Simulation summary

Formula	Space group	System	Theory	Remark	¹⁷O nuclear quadrupole coupling e²Qq/h [MHz]	Integrated spin magnetization in the atom's Voronoi volume [electrons]
monoclinic ZrO2	P21/c	Rh on Zr's site, charge -2, spin 1/2, about C1 symmetry, nucleus: O with 2 Zr at 1.98 to 2.00 Å and 1 Rh at 2.19 Å, 2.19 Å from the atom with the most spin	r2SCAN on HSE06 geometries	this charge is never the stable one	-1.62	0.090
hafnia	Pca2₁	complex formed by yttrium substituting for hafnium and yttrium substituting for hafnium, charge -1, spin 1/2, about C1 symmetry, nucleus: O with 2 Hf at 2.05 to 2.09 Å and 2 Y at 2.19 to 3.02 Å, 2.67 Å from the atom with the most spin	r2SCAN on HSE06 geometries	this charge is never the stable one; the electron may be partly the host's own	1.77	0.073
alpha-aluminum oxide	R3̄c	complex formed by lanthanum substituting for aluminum and gallium substituting for aluminum, charge -1, spin 1/2, about C1 symmetry, nucleus: O with 3 Al at 1.82 to 1.94 Å, 1 Ga at 2.13 Å and 1 La at 2.80 Å, 2.13 Å from the atom with the most spin	r2SCAN on HSE06 geometries	this charge is never the stable one	2.18	0.120
rutile germania	P4₂/mnm	technetium substituting for germanium, charge +2, spin 1/2, about D2h symmetry, nucleus: O with 1 Tc at 1.88 Å and 2 Ge at 1.92 to 1.99 Å, 1.88 Å from the atom with the most spin, mean of 4 alike	r2SCAN on HSE06 geometries	-	2.52	0.022